First-principles data

CdZnTe2 (space group R3m, #160), [1-100], [0001] shear strain component = +6.75% | PBEsol on HSE06 bands with spin–orbit coupling | isotropically averaged electron mobility μe at 300 K: 1043 cm²/(V s) | hole mobility at 300 K averaged over x, y and z: 155.6 cm²/(V s)
AlInSiS (space group Cc, #9) | DFT-r2SCAN | max. Γ phonon freq. (computed cell): 468.5 cm^-1 | mixing enthalpy with respect to I-42d Al2SiS and I-42d In2SiS: -10.65 meV/atom